Crystal & System & Functional & Remark & Result \\
\hline
CdTe (F-43m) at a substitutional P doping level of 4.5×10²⁰ cm⁻³ (Te-site dopant fraction x = 3.12%) & periodic dopant array, charge state q = 0, cell fixed to the undoped r2SCAN+rVV10 lattice, no SOC & TASK on r2SCAN geometries & the same calculation in HSE06 missed its lab check & optical bandgap increase with E_F lowered rigidly in the undoped host bands to give the same hole count 0.241 eV; m_opt (pristine host, rigid-band model, equal hole density) 0.619 m_0; unscreened free-carrier plasma energy from rigid emptying of the undoped host's valence bands to the same hole concentration 1.00 eV \\
InSb (F-43m) at a substitutional Si doping level of 2.3×10²⁰ cm⁻³ (In-site dopant fraction x = 1.56%) & periodic dopant array, charge state q = 0, cell fixed to the undoped r2SCAN+rVV10 lattice, no SOC & r2SCAN & the same calculation in HSE06 missed its lab check & absorption-edge blueshift of the pristine host in the rigid-band approximation (RBA) at equivalent electron doping 0.889 eV; electron effective mass from the plasma frequency (undoped host, rigid bands, same n) 0.161 m_0; unscreened plasma energy of the undoped host in the rigid-band approximation at the same electron concentration 1.39 eV \\
Cl_S-doped cubic ZnS (F-43m) at 1.56% S-site occupancy (4.0×10^20 cm^-3) & neutral dopants in a periodic supercell, undoped r2SCAN lattice parameters, without SOC & TASK on r2SCAN geometries & the same calculation in HSE06 missed its lab check & absorption-edge blueshift of the pristine host in the rigid-band approximation (RBA) at equivalent electron doping 0.703 eV; electron effective mass from the plasma frequency (undoped host, rigid bands, same n) 0.399 m_0; unscreened plasma energy of the undoped host in the rigid-band approximation at the same electron concentration 1.17 eV \\
InSb (F-43m) at a substitutional Mg doping level of 9.0×10²⁰ cm⁻³ (In-site dopant fraction x = 6.25%) & periodic dopant array, charge state q = 0, cell fixed to the undoped r2SCAN+rVV10 lattice, no SOC & TASK on r2SCAN geometries & the same calculation in HSE06 missed its lab check & optical bandgap increase with E_F lowered rigidly in the undoped host bands to give the same hole count 0.624 eV; m_opt (pristine host, rigid-band model, equal hole density) 0.387 m_0; unscreened free-carrier plasma energy from rigid emptying of the undoped host's valence bands to the same hole concentration 1.79 eV \\
P6₃mc phase of ZnO with 1.39% of its zinc atoms replaced by lanthanum (5.9×10²⁰ cm⁻³) & neutral dopants in a periodic supercell, undoped r2SCAN lattice parameters, without SOC & LAK on r2SCAN geometries & the same calculation in HSE06 missed its lab check & absorption-edge blueshift of the pristine host in the rigid-band approximation (RBA) at equivalent electron doping 0.923 eV; electron effective mass from the plasma frequency (undoped host, rigid bands, same n) 0.398 m_0; unscreened plasma energy of the undoped host in the rigid-band approximation at the same electron concentration 1.43 eV \\
rutile GeO2 (P42/mnm) with Cl on 2.08% of the O sites (1.5×10²¹ cm⁻³) & periodic array of neutral dopants, at the undoped r2SCAN lattice, no spin-orbit coupling & HSE06 on r2SCAN geometries & this method missed its lab check & absorption-edge blueshift of the pristine host in the rigid-band approximation (RBA) at equivalent electron doping 1.543 eV; electron effective mass from the plasma frequency (undoped host, rigid bands, same n) 0.471 m_0; unscreened plasma energy of the undoped host in the rigid-band approximation at the same electron concentration 2.09 eV \\
InSb (F-43m) with Be on 3.12% of the In sites (4.5×10²⁰ cm⁻³) & periodic array of neutral dopants, at the undoped r2SCAN+rVV10 lattice, no spin-orbit coupling & TASK on r2SCAN geometries & the same calculation in HSE06 missed its lab check & optical bandgap increase with E_F lowered rigidly in the undoped host bands to give the same hole count 0.407 eV; m_opt (pristine host, rigid-band model, equal hole density) 0.362 m_0; unscreened free-carrier plasma energy from rigid emptying of the undoped host's valence bands to the same hole concentration 1.31 eV \\
GaSb (F-43m) with S on 1.56% of the Sb sites (2.7×10²⁰ cm⁻³) & periodic array of neutral dopants, at the undoped r2SCAN+rVV10 lattice, no spin-orbit coupling & LAK on r2SCAN geometries & the same calculation in HSE06 missed its lab check; the sampled k-points may miss some valleys & shift of the absorption edge to higher energy in the dopant-free host with the same number of extra electrons in jellium 0.384 eV; optical effective mass for the same electron doping modelled by a uniform neutralising background instead of dopants 0.162 m_0; unscreened plasma energy E_p of the undoped host with an equal conduction-electron density on a uniform positive background 1.53 eV \\
GaAlAs2 (P-4m2) with Te on 6.25% of the As sites (1.4×10²¹ cm⁻³) & ordered alloy, periodic array of neutral dopants, at the undoped r2SCAN lattice, no spin-orbit coupling & r2SCAN & the same calculation in HSE06 missed its lab check & absorption-edge blueshift of the pristine host in the rigid-band approximation (RBA) at equivalent electron doping 0.504 eV; electron effective mass from the plasma frequency (undoped host, rigid bands, same n) 0.366 m_0; unscreened plasma energy of the undoped host in the rigid-band approximation at the same electron concentration 2.27 eV \\
heavily Si-doped GaAlAs2 (P-4m2) with 3.12% substitution on the Al sublattice (3.4×10²⁰ cm⁻³) & long-range-ordered alloy, regularly spaced neutral dopants, constrained to the pristine r2SCAN cell, no SO coupling & LAK on r2SCAN geometries & the same calculation in HSE06 missed its lab check; the sampled k-points may miss some valleys & shift of the absorption edge to higher energy in the dopant-free host with the same number of extra electrons in jellium 0.182 eV; optical effective mass for the same electron doping modelled by a uniform neutralising background instead of dopants 0.311 m_0; unscreened plasma energy E_p of the undoped host with an equal conduction-electron density on a uniform positive background 1.23 eV \\
Zr-doped GaN (P63mc, 6.25% of Ga sites substituted, 2.7×10²¹ cm⁻³) & neutral dopants in a periodic supercell, undoped r2SCAN lattice parameters, without SOC & LAK on r2SCAN geometries & the same calculation in HSE06 missed its lab check; dopant states pin the Fermi level, so the carrier count is an estimate & absorption-edge blueshift of the pristine host in the rigid-band approximation (RBA) at equivalent electron doping 1.744 eV; electron effective mass from the plasma frequency (undoped host, rigid bands, same n) 0.517 m_0; unscreened plasma energy of the undoped host in the rigid-band approximation at the same electron concentration 2.13 eV \\
InP (F-43m) with Ca on 6.25% of the In sites (1.2×10²¹ cm⁻³) & periodic array of neutral dopants, at the undoped r2SCAN+rVV10 lattice, no spin-orbit coupling & LAK on r2SCAN geometries & the same calculation in HSE06 missed its lab check & optical bandgap increase with E_F lowered rigidly in the undoped host bands to give the same hole count 0.461 eV; m_opt (pristine host, rigid-band model, equal hole density) 0.575 m_0; unscreened free-carrier plasma energy from rigid emptying of the undoped host's valence bands to the same hole concentration 1.71 eV \\
Br_S-doped cubic ZnS (F-43m) at 3.12% S-site occupancy (8.0×10^20 cm^-3) & neutral dopants in a periodic supercell, undoped r2SCAN lattice parameters, without SOC & r2SCAN & the same calculation in HSE06 missed its lab check; the sampled k-points may miss some valleys & shift of the absorption edge to higher energy in the dopant-free host with the same number of extra electrons in jellium 1.101 eV; optical effective mass for the same electron doping modelled by a uniform neutralising background instead of dopants 0.454 m_0; unscreened plasma energy E_p of the undoped host with an equal conduction-electron density on a uniform positive background 1.56 eV \\
In2O3 (Ia-3) doped with niobium to 4.8×10²⁰ cm⁻³ (1.56% of the indium sites) & charge-neutral periodic doping, site bonded to 6 oxygen atoms, cell fixed to the undoped r2SCAN lattice, dopant site symmetry 2, no spin-orbit interaction & r2SCAN & the same calculation in HSE06 missed its lab check & absorption-edge blueshift of the pristine host in the rigid-band approximation (RBA) at equivalent electron doping 1.221 eV; electron effective mass from the plasma frequency (undoped host, rigid bands, same n) 0.389 m_0; unscreened plasma energy of the undoped host in the rigid-band approximation at the same electron concentration 1.84 eV \\
GaAs (F-43m) at a substitutional Hg doping level of 3.4×10²⁰ cm⁻³ (Ga-site dopant fraction x = 1.56%) & neutral dopants in a periodic supercell, undoped r2SCAN lattice parameters, without SOC & TASK on r2SCAN geometries & the same calculation in HSE06 missed its lab check & optical bandgap increase with E_F lowered rigidly in the undoped host bands to give the same hole count 0.284 eV; m_opt (pristine host, rigid-band model, equal hole density) 0.385 m_0; unscreened free-carrier plasma energy from rigid emptying of the undoped host's valence bands to the same hole concentration 1.11 eV \\
γ-InSe (R3m) with P on 2% of the Se sites (3.4×10²⁰ cm⁻³) & bulk layered crystal, periodic array of neutral dopants, site beside 3 In (in its layer's lower half, along z), at the undoped r2SCAN+rVV10 lattice, site symmetry 3m, no spin-orbit coupling & LAK on r2SCAN+rVV10 geometries & the same calculation in HSE06 missed its lab check; another form is close in energy, and other methods may prefer it & optical bandgap increase with E_F lowered rigidly in the undoped host bands to give the same hole count 0.460 eV; m_opt (pristine host, rigid-band model, equal hole density) 0.504 m_0; unscreened free-carrier plasma energy from rigid emptying of the undoped host's valence bands to the same hole concentration 0.964 eV \\